## In-Ga-Zn oxide (amorphous, 4:1:1 metal atomic ratio), O atom (bonded to 3 In and 1 Zn; 3.30 Å from the defect) at interstitial H (charge -1; as a hydroxyl; nearest metals Zn at 2.4 Å, In at 2.7 Å, In at 3.1 Å, Ga at 3.1 Å and Ga at 3.2 Å)
r²SCAN results
remark: not checked against measurements; a learned potential made the glass; it may ionize in a larger cell; metals trap two of the electrons, and in HSE06 such forms are almost never as stable as charge +1; includes a lasting rearrangement of the glass; without the cell's charged background, about 0.2 eV higher per unit of positive charge; with the core hole its sign may differ
initial-state O 1s binding energy relative to the average for oxygen in the defect-free film: 0.50 eV
defect-induced initial-state shift in the O 1s binding energy of the same atom: -0.03 eV

## Ta4N3 [No. 139], Ge(N) center, ordered-vacancy NaCl-type structure, most stable of the symmetry-inequivalent sites
optB86b-vdW on r2SCAN geometries results
remark: not checked against measurements
defect formation energy of dissolved Ge, chemical potentials set by bulk Ge and N2: 6.19 eV

## Si, Pt(Si)-F(i) associate, minimum-energy configuration at every charge state
HSE06 results
lowest principal value of the force dipole tensor at defect charge q = +1, Fermi level at the top of the valence band (positive when it dilates the crystal): -1.2 eV
middle eigenvalue of the elastic dipole tensor, charge state +1, EF at the valence band maximum (positive for lattice expansion): -1.2 eV
largest principal value of the elastic dipole tensor in charge state +1 with the Fermi level at the VBM (positive for lattice expansion): 15.3 eV

## Pd_i in amorphous WSi2, relaxed from the largest voids, site-averaged
r²SCAN results
remark: not checked against measurements; a learned potential made the glass
formation energy in the Pd-rich limit (bulk Pd reference): -0.98 eV

## In-Zn-O in the amorphous phase (In:Zn at. ratio 2:1), H atom (neighbours In at 1.85 Å (which has 4 O), In at 1.97 Å (3 O); nearest O at 2.43 and 2.56 Å) at an O vacancy with one H 3.1 Å away (charge -1; as H on metal; the missing O was bonded to 3 In; the metals nearest to the vacant site are In at 1.5 Å, In at 2.1 Å, In at 2.4 Å, Zn at 2.4 Å and In at 3.6 Å)
LAK on r2SCAN geometries results
remark: such values missed their lab check, which had only other elements; a learned potential made the glass; it may ionize in a larger cell; metals trap two of the electrons, and in HSE06 such forms are almost never as stable as charge +1; includes a lasting rearrangement of the glass
quadrupolar coupling C_Q(²H): 0.054 MHz
asymmetry parameter of the nuclear quadrupole interaction: 0.30

## an antiparallel bilayer of GaSe-type AlS on HfS2 in AbC AccA stacking, sites lettered from the bottom, anions in capitals, strained to a common lattice
rev-vdW-DF2 results
remark: not checked against measurements
interlayer spacing d (between the facing atomic planes): 3.056 Å
potential step ΔV (upper minus lower vacuum): 55.1 mV
rigid-layer shear mode frequency: 18.9 cm^-1
wavenumber of the rigid-layer breathing mode: 38.4 cm^-1

## amorphous In-Ga-Zn oxide (In:Ga:Zn = 1:2:1), Zn atom (bonded to 5 O at 1.96 to 2.33 Å), defect-free, quenched sample 6
HSE06 on r2SCAN geometries results
remark: such values missed their lab check; a learned potential made the glass
⁶⁷Zn NQCC (C_Q): 10.0 MHz

## silicon-rich hydrogenated amorphous silicon nitride (SiN:H) with 13% H (modelled as Si52N56H16), one N2 molecule
transition-state theory on r2SCAN on r2SCAN+rVV10 geometries results
remark: not checked against measurements; the glass is a bond-switching model; for the intact gas, which may also react with the glass; may be too low, as a cell with no path isn't counted; uncertain by an order of magnitude or more; a real film may be far more permeable; in some cells the gas reacts beyond the saddle, or the gas is partly an ion, which semilocal DFT favours
dilute-gas permeability at 25 °C (log10 of the value in mol/(m s Pa), median of 3 cells): -94.6
dilute-gas permeability at 200 °C (log10 of the value in mol/(m s Pa), median of 3 cells): -65.4
dilute-gas permeability at 400 °C (log10 of the value in mol/(m s Pa), median of 3 cells): -50.6

## In-Ga-Zn oxide (amorphous, 1:3:2 metal atomic ratio), O atom (of a hydroxyl; neighbours Ga at 1.96 Å (which has 3 O), Zn at 2.01 Å (5 O), Zn at 2.20 Å (4 O); H at 1.000 Å; 1.0 Å from the defect) at an O vacancy holding two H (charge +2; as one H on metal and a hydroxyl; the missing O was bonded to 2 Ga and 2 Zn; nearest metals Zn at 1.5 Å, Ga at 1.9 Å, Zn at 2.2 Å, Ga at 2.3 Å and Ga at 3.3 Å)
r²SCAN results
remark: such values missed their lab check; a learned potential made the glass
¹⁷O quadrupole coupling C_Q (eQV_zz/h): -3.51 MHz
asymmetry parameter of the nuclear quadrupole interaction: 0.81

## AlH(CH3O)* → AlH* + CH3O* on D0₂₃ ZrAl3(110) (Al-terminated)
rev-vdW-DF2 results
remark: this method missed its lab check
activation barrier relative to the adsorbed reactant: 0.59 eV

## aqueous cleavage of the Si-Si bond of SiF3-SiH2CH3 (a cluster model of carbon-doped silicon) by F⁻, 1 M etchant, 3 more waters treated explicitly, associative channel
ωB97M-V/SMD//B3LYP-D4 results
remark: this method missed its lab check
gas-phase electronic contribution to ΔG‡ at 25 °C: 102.8 kJ/mol
contribution of implicit solvation to the free energy of activation at 25 °C: 3.9 kJ/mol
zero-point energy contribution to the Gibbs free energy of activation at 25 °C: -10.9 kJ/mol
thermal enthalpy contribution to the Gibbs free energy of activation at 25 °C: -4.4 kJ/mol
entropic contribution (−TΔS‡) to the Gibbs free energy of activation at 25 °C: 8.3 kJ/mol

## polar Pca2₁ HfO2 with cation-site fractions of 6.25% Y and 3.12% Mo, zero stress, one Hf29Y2MoO64 special quasirandom structure (SQS)
r2SCAN+rVV10 results
volume per cation: 33.39 Å^3
mean anion polar displacement (fluorite reference): 0.283 Å

## clean Co(0001) surface, C atom (bonded to 3 H and S) of intact adsorbed MeSO3H, adsorbate coverage of 1.19 per nm²
r2SCAN on r2SCAN+rVV10 geometries results
remark: at best metastable, as a reacted form is lower
atoms-in-molecules (AIM) charge on C in the ground state: -0.22 e
Bader charge on core-ionised C, counting the hole's positive charge: -1.20 e
increase in the adsorbate's Bader electron population with the core hole (an overestimate of the charge transfer): 0.35

## reaction of GeH4 with HBr to form GeH3Br and H2 in the gas phase
PW6B95-D3(BJ)//ωB97X-D3(BJ) results
ΔHr(T = 298 K): -64.5 kJ/mol

## amorphous InGaZnO4 with 6.9 OH/nm², band of the symmetric Si-O stretch of O bonded to Ga and Si (mixed with the Ga-O stretch of O bonded to Ga and Si; one mode per cell) at the reacting site after the step O-H* + O-SiH2(NEt2)* → (O)2SiH2* + HNEt2 (earlier: SiH2(NEt2)2 binds at O-H and loses NEt2 as HNEt2), lateral cell size 1.2 nm²
rev-vdW-DF2 results
remark: one small patch, and a learned potential made the glass; the product may have lower forms
d_avg of the bonds involved in the stretching mode: 1.643 Å

## Ti2AlN [No. 194], interstitial Cr (Cr(i)) diffusion
PBEsol on r2SCAN geometries results
remark: not checked against measurements
in-plane migration barrier, (001) plane: 0.32 eV
upper bound on the 3D migration barrier: 4.87 eV
highest saddle-point energy along the Cr diffusion path relative to bulk Cr: 3.69 eV